First-principles data

| Formula | System | Functional | Remark | Work function with the adsorbate [eV] |
|---|---|---|---|---|
| Ir(111)-(2×2) with 0.25 ML of O in fcc sites | reacted CoCp(CO)2 (split into C6H5CoO (on Ir) and CO (on Ir)), adsorbed at a surface density of 0.98 × 10¹⁴ per cm² | r²SCAN on r²SCAN+rVV10 geometries | other products may be lower | 4.69 |
| (2×2)-O/Ru(0001) (0.25 ML, hcp hollow) | reacted GeH4 (split into GeH3 (on Ru) and H (on Ru)), adsorbed at a surface density of 0.99 × 10¹⁴ per cm² | r²SCAN on r²SCAN+rVV10 geometries | other products may be lower | 5.02 |
| pristine Mo(110) | intact adsorbed WF6, adsorbed at a surface density of 0.89 × 10¹⁴ per cm² | r²SCAN on r²SCAN+rVV10 geometries | partly dissociated, with a bond stretched by over 18%; at best metastable, as a reacted form is lower | 5.42 |
| pristine Rh(111) | reacted SiH(NMe2)3 (split into C6H18N3Si (on Rh) and H (on Rh)), adsorbed at a surface density of 1.01 × 10¹⁴ per cm² | r²SCAN on r²SCAN+rVV10 geometries | other products may be lower | 3.51 |